According to DFT (r2SCAN), a neutral H interstitial in nickel [R-3m] (27-atom cell) has a density of states within about 0.4 eV of the Fermi energy of 1.159 states/eV per atom, a near-EF spin polarization of -72.99 % and a largest single-site spin moment (m_max) of 0.794 μB.
At the DFT (PBEsol) level, Al₂GaCu₈ [P-1] (remark: doubtful: it relaxed to a cell whose proportions differ from the given one's by over 8%) shows a formation energy per atom of -0.16 eV per atom.
At the SCAN+rVV10 level, B2 VRu [Pm-3m] shows a density of states within about 0.4 eV of the Fermi energy of 1.454 states/eV per atom.
According to MACE-MPA-0 (machine-learned potential), the (101) surface of RuNi4Al5 [P4/mmm] (11.4 Å film) has a γ_surf of 2.41 J m-2.
At the AM05 level, gallium(II) sulfide(001) surface [Pnnm] (10.9 Å film) (remark: doubtful: it includes the strain energy of another functional's geometry) shows a γ_surf of 0.57 J m-2.
According to SG4, CdNaAs(001) surface [Pnma] (8.0 Å film) has an EA of 2.81 eV.
At the HISS+SOC level, the (010) surface of K2PdS2 [Cmc21] (11.5 Å film) shows an EA of 2.24 eV.
At the mBEEF level, a neutral vacant Sc site in BiWSc₂O₈ [Cmmm] (24-atom cell, from the pure elements) (remark: doubtful: it includes the strain energy of another functional's geometry) shows a formation energy of 12.86 eV.
At the hybrid DFT (HSE06) level, the (010) surface of GdO2 [C2/m] (3.9 Å film) shows a theoretical Eg of 4.45 eV.
According to GFN1-xTB (tight binding), Ga₃Al₃PAs₅ [R3] has a C44 of 25.39 GPa, a highest phonon frequency at q = 0 for the cell used in the calculation of 371.9 cm⁻¹, a Poisson's ratio (Hill) of 0.286, an empirical Vickers hardness estimate of 4.723 GPa, a polycrystalline longitudinal elastic wave velocity vl of 4.950 km/s and a shear sound speed (polycrystalline) of 2.708 km/s.
At the DFT (PBEsol) level, Ca4FeMn2C5 [C2/m] shows a density of 3.381 g/cc, an average nearest-neighbour interatomic distance of 1.901 Å, a cell length a of 11.29 Å, a lattice parameter b of 3.636 Å, a c-axis lattice parameter of 10.02 Å and a β (conventional cell) of 112.8 deg.
According to DFT (r2SCAN), Cd substituting for Sb (8-fold site) in YbMnSb2 [P4/nmm] (1 in 16) (remark: doubtful) has a total spin magnetic moment of the cell of 0.030 μB and a largest single-site spin moment (m_max) of 4.099 μB.
According to DFT (r2SCAN), a neutral vacant O site in fluorite uranium dioxide (24-atom cell, O-rich) has a formation energy of 6.31 eV.
At the CHGNet 0.3.0 (machine-learned potential) level, Rh₂NiFe₇Ta₂ [Cmm2] (close pair) shows an energy change ΔE on forming the pair from isolated defects of -0.012 eV.
At the DFT (r2SCAN) level, a neutral Rh antisite on the Ca site (site 2 of 2) in RhCuCa₃O₆ [C2/c] (44-atom cell, from the pure elements) (remark: doubtful: it includes the strain energy of another functional's geometry) shows a formation energy of 5.95 eV.
According to r2SCAN+SOC, Sn₂Cu [Fm-3m] (remark: doubtful: it includes the strain energy of another functional's geometry) has a formation energy per atom of 0.10 eV per atom.